DFT results

At the PBEsol+DMFT level, the (100) face of Mn2LaGeSi [I4mm] (film 4.0 angstroms in thickness) shows a largest persistent d-electron local moment in the paramagnet of 3.275 μ_B and a largest equal-time local magnetic moment of any d shell of 3.479 μ_B. At the DFT (r2SCAN) level, neutral interstitial oxygen (O_i) in Zr4CO [Pnc2] (24-atom host supercell, chemical potentials taken from the elemental phases) shows a formation energy E_f of -5.54 eV. According to rev-vdW-DF2, InS [C2/m] has a calculated bandgap energy of 0.58 eV. Measurements on InS (orthorhombic, Pnnm) find a band gap of 1.9 eV. At the hybrid DFT (HSE06) level, a 2D form of Al3GaN3Sb [P3m1] (layer number N = 1) (remark: doubtful: it includes the strain energy of another functional's geometry) shows a formation energy per atom of -0.93 eV per atom. At the DFT (LDA) level, a hafnium-for-zirconium substitution (HfZr) (site 2 of 3) in Ta4Zr3C7 [Cm] (site fraction 1/9) shows an electronic DOS in a window of about ±0.4 eV centered on the Fermi energy of 0.277 states/eV per atom. According to DFT (LDA), the (110) face of NbTi [Pm-3m] (film 9.1 angstroms in thickness) has a work function Φ of 4.19 eV. At the r²SCAN+rVV10 level, neutral interstitial indium (In_i) in Sn4InNi2Y4 [P-1] (33-atom simulation cell) shows an electronic DOS in a window of about ±0.4 eV centered on the Fermi energy of 0.457 states/eV per atom. According to hybrid DFT (HSE06), a (100)-oriented film of Al2Hf3 (thickness ≈ 11 Å, In substituted for the outermost Al) has a work function Φ of 3.93 eV.